Computed values

r²SCAN+rVV10 predicts that Ta dopant on the Ti sublattice at the (100)-plane 180° domain wall in tetragonal BaTiO$_{3}$ (a and b locked to those of SrTiO$_{3}$, defect with q = +1 at (0.5, 0.5, 0.5) (non-polar parent cell, fractional), A$_{wall}$ = 65 Å² per defect) has a shortest bond distance around Ta at the energetically preferred domain-wall site of 1.92 Å, a Ta Bader charge at the energetically favoured wall site of 2.96 e, a shortest bond distance around Ta in the more stable domain of 1.91 Å and an AIM charge of Ta (Bader partitioning) in the domain of lowest energy of 2.96 e.